Formula  Case  Method  Remark  Result
Co(CO)4 on Co/Si-terminated CoSi(100) with 3.4 preadsorbed CO per nm²  periodic surface cell of 1.17 square nanometres  rev-vdW-DF2  it may split as it lands  shortest interfacial Co–Si bond, adsorbate Co to surface Si 2.26 Å; minimum Co(ads)-Co(surf) bond distance 2.66 Å; shortest interfacial C–Co bond, adsorbate C to surface Co 1.82 Å; shortest interfacial C–Si bond, adsorbate C to surface Si 2.29 Å; shortest interfacial O–Si bond, adsorbate O to surface Si 1.84 Å; r_max(Co–C), adsorbate-internal bonds 2.16 Å
Co(CO)3(NO) adsorbed on Si-terminated CoSi2(111) precovered with 5.4 Co per nm²  1.12 nm² cell  rev-vdW-DF2  an adsorbed state may be short-lived; it may split as it lands  shortest interfacial Co–Si bond, adsorbate Co to surface Si 2.48 Å; minimum Co(ads)-Co(surf) bond distance 2.57 Å; shortest interfacial C–Co bond, adsorbate C to surface Co 1.85 Å; shortest interfacial N–Co bond, adsorbate N to surface Co 1.76 Å; shortest interfacial O–Co bond, adsorbate O to surface Co 1.89 Å; r_max(Co–C), adsorbate-internal bonds 2.01 Å